Within r2SCAN+rVV10, MgBe₂N₂ in P-3m1 is found to have a calculated E_gap of 4.76 eV.